r2SCAN+rVV10 with HSE06 band edges run on monolayer InSe on HfTe2 (remark: this method failed a lab check: a barrier's change between two contacts, against spectra) finished: electron barrier = 0.817 eV, hole barrier = 1.595 eV
r2SCAN+rVV10 with HSE06 band edges run on cubic GeTe(100)/Nowotny–Juza LiZnP(110) heterojunction finished: valence offset (film less substrate) = 0.52 eV, conduction offset (film less substrate) = -1.05 eV
r2SCAN with hybrid band edges run on amorphous Al0.5Dy0.5O1.09N0.27 on 4H-SiC (remark: a learned potential made the glass; this method failed a lab check: barrier for electrons; 4f levels left out) finished: electron barrier = 0.218 eV
r²SCAN run on B segregated at the SiO₂/Si(001) interface on the Si site, graded interface model, 1.69×10¹⁴ cm⁻² (remark: a nearly equal site gives another shift; energies inside the insulator are largely the cost of charging the slab; an idealized interface; this method failed its lab check) finished: energy relative to the main interface site (in place of O, in the interior of SiO2) = 2.82 eV, energy relative to the main interface site (in place of Si, in the interior of SiO2) = 3.18 eV